When SnGe2Si2 (space group R3m) is calculated with SevenNet-l3i5 (machine-learned potential), the atomic volume is 24.4 A^3/atom.